DFT results

At the PET-OMat-S (machine-learned potential) level, Mo₂WNb (Fm-3m, no. 225) shows a longitudinal speed of sound in a polycrystal of 5.672 km/s, a transverse speed of sound in a polycrystal of 2.941 km/s and an elastic Debye temperature of 385.6 K.
According to MACE-MPA-0 (machine-learned potential), Mo3Ni (Pm-3m) (on the lattice of Fe3Ni) has a longitudinal speed of sound in a polycrystal of 8.002 km/s, a transverse speed of sound in a polycrystal of 3.416 km/s and an elastic Debye temperature of 508.0 K.